Computed values

PBEsol ΔSCF on r2SCAN+rVV10 geometries predicts that a Si atom (in C2H8NSi; bonded to 2 H and N, and to F of the surface) of reacted SiH3(NMe2) (split into C2H8FNSi (with F from the slab, with no bond to the surface) and H (on Si)) on silicon (100) surface in the 2×1 reconstruction with one fluorine atom bonded to each dimer atom (at a coverage of 0.85/nm²) (remark: its lab check passed, but had no case like this; other products may be lower) has a Si 2p3/2 BE (vs. E_vac of the adsorbate-free surface, one-point calibration to experiment) of 107.19 eV and a Si 2p3/2 CLS relative to the substrate component of 1.55 eV.

r2SCAN ΔSCF on r2SCAN+rVV10 geometries gives a surface Si atom (bonded to 3 Co and 3 Si, and to Cl of the adsorbate; 0.1 Å below the adsorbate-free surface's top heavy atom; one of 2 alike) beside reacted NbCl5 (split into Cl3Nb (on Co and Si) and 2 × Cl (on Si)) on pristine CoSi₂(111) terminated by a complete Si–Co–Si triple layer (at a coverage of 0.91/nm²) (remark: its lab check passed, but had no case like this; other products may be lower) a BE(Si 2p3/2) relative to the Fermi edge with single-line experimental calibration of 99.73 eV, a Si 2p3/2 CLS relative to the substrate component of 0.34 eV, an initial-state Si 2p3/2 chemical shift referenced to the substrate signal of 0.33 eV and a Si 2p3/2 XPS shift due to final-state effects, measured from the substrate's own peak of 0.01 eV.

HSE06 ΔSCF on r2SCAN+rVV10 geometries gives a surface Si atom (bonded to O and 2 C, and to O of the adsorbate; 1.5 Å below the adsorbate-free surface's top heavy atom) beside reacted 2,2,6,6-tetramethyl-3,5-heptanedione (enol) (turned into C12H23O2 (with CH3 from the slab, on Si)) on amorphous SiO₂ terminated with 2.1 OSiMe3 and 2.1 OH per nm² (at a coverage of 0.69/nm²) (remark: its lab check passed, but had no case like this; one small patch, and a learned potential made the glass; the surface is metastable, as it has a lower form; other products may be lower) a Si 2p3/2 BE (vs. E_vac of the adsorbate-free surface, one-point calibration to experiment) of 106.26 eV and a Si 2p3/2 CLS relative to the substrate component of -2.17 eV.

PBEsol ΔSCF on r2SCAN+rVV10 geometries gives a surface Si atom (bonded to 2 Si and Ge, and to Cl of the adsorbate; 3.4 Å below the adsorbate-free surface's top heavy atom) beside reacted Cl2 (split into 2 × Cl (on Si)) on Si0.5Ge0.5(100)-(2×1), with one Cl on each dimer atom (coverage 0.82 per nm²) (remark: one random arrangement of the alloy; other products may be lower) a Si 2p3/2 BE (vs. E_vac of the adsorbate-free surface, one-point calibration to experiment) of 106.10 eV and a Si 2p3/2 CLS relative to the substrate component of 0.73 eV.

PBEsol ΔSCF on r2SCAN+rVV10 geometries predicts that a Si atom (in C3H9Si; bonded to 3 C, and to O of the surface) of reacted SiMe3Cl (split into C3H9Si (on O) and Cl (on Hf)) on clean surface of HfO₂ in the amorphous phase (at a coverage of 0.84/nm²) (remark: its lab check passed, but had no case like this; one small patch, and a learned potential made the glass; other products may be lower) has a Si 2p3/2 BE (vs. E_vac of the adsorbate-free surface, one-point calibration to experiment) of 105.92 eV.

RPBE ΔSCF on r2SCAN+rVV10 geometries gives a surface Si atom (bonded to Si and 4 Ti, and to C of the adsorbate; 0.1 Å above the adsorbate-free surface's top heavy atom) beside intact adsorbed RuCp2 on bare C54-TiSi2(001) (coverage 0.64 per nm²) (remark: its lab check passed, but had no case like this; the thin slab distorts; the surface is metastable, as it has a lower form; partly dissociated, with a bond stretched by over 18%; a bond of the surface opens) a BE(Si 2p3/2) relative to the Fermi edge with single-line experimental calibration of 99.36 eV and a Si 2p3/2 CLS relative to the substrate component of 0.28 eV.

PBEsol ΔSCF on r2SCAN+rVV10 geometries predicts that a surface Si atom (bonded to 3 N, and to C of the adsorbate; 0.2 Å below the adsorbate-free surface's top heavy atom) beside reacted Ta(NMe2)5 (split into C8H23N4Ta (on N and Si), H (on N) and C2H6N (on Si)) on pristine (0001) facet of β-phase Si₃N₄ (at a coverage of 0.67/nm²) (remark: its lab check passed, but had no case like this; the surface is metastable, as it has a lower form; other products may be lower) has a Si 2p3/2 BE (vs. E_vac of the adsorbate-free surface, one-point calibration to experiment) of 106.20 eV and a Si 2p3/2 CLS relative to the substrate component of -0.53 eV.